Crystal	Symmetry	System	Method	Mean atomic volume [A^3/atom]
Pt2AgZn	P4/mmm	at 6 GPa	r2SCAN	14.7